Calculated properties

With PBEsol on HSE06 geometries, we obtain for the complex formed by Mg substituting for Al and C substituting for Al in α-aluminium oxide (charge +3, spin 3/2, about C1 symmetry, nucleus: O with 4 Al at 1.88 to 2.07 Å, 4.46 Å from the atom with the most spin) (remark: the ground state is unsure) an isotropic ¹⁷O hyperfine constant A_iso of -6.25 MHz, an anisotropic part b of the ¹⁷O hyperfine interaction (A∥ = a_iso + 2b) of -12.7 MHz, a C_Q(¹⁷O) of -2.23 MHz and a Voronoi spin population of the atom of 0.237 electrons. With transition-state theory on HSE06-D3(BJ)//r²SCAN+rVV10, we obtain for the reaction SiH2Cl* + H* → SiH2* + HCl(g) (elimination from an adsorbed fragment; the group's Cl leaves with the other site's H, and its Si atom bonds to that site) at the two atoms of one dimer (Si-SiH2Cl and Si-H) on 3C-SiC(001)-2×1 with H on all other surface sites (lateral cell area of 1.52 nm²) (remark: not checked against measurements; a higher saddle may lie on the way; other bonds change too) a log10 of the rate coefficient for crossing the barrier, in s⁻¹, at 1100 °C of 3.8, a log10 of the rate coefficient for crossing the barrier, in s⁻¹, at 1350 °C of 5.4 and a log10 of the rate coefficient for crossing the barrier, in s⁻¹, at 1600 °C of 6.5. With HSE06 ΔSCF on r²SCAN+rVV10 geometries, we obtain for a surface Ta atom (bonded to 5 O, and to N of the adsorbate; 3.7 Å below the adsorbate-free surface's top heavy atom) beside intact adsorbed SiMe3(NMe2) on amorphous Ta2O5 with 4.7 OH per nm² (coverage 0.79 per nm²) (remark: its lab check passed, but had no case like this; one small patch, and a learned potential made the glass; the surface is metastable, as it has a lower form; its calibration, in a metal, may not carry over; at best metastable, as a reacted form is lower; less sure for a transition metal in a compound) a BE(Ta 4f7/2) relative to E_vac of the surface prior to adsorption (single-line experimental calibration) of 30.88 eV. With harmonic transition-state theory on rev-vdW-DF2, we obtain for the reaction Al(N(CH₃)₂)2Cl* → Al(N(CH₃)₂)2* + Cl* on Al-terminated D023-ZrAl₃(110) (remark: this method missed its lab check on barriers) a log10(k_1/s⁻¹), forward step, T = 200 °C of 10.0, a log10(k_1/s⁻¹), forward step, T = 300 °C of 10.5, a log10(k_1/s⁻¹), forward step, T = 400 °C of 10.9, a log10 of the backward rate constant in site⁻¹ s⁻¹ at 300 °C and unit coverages of 10.3 and a log10 of the fraction of gas-phase collisions with the surface that lead to reaction at 300 °C of 0.0.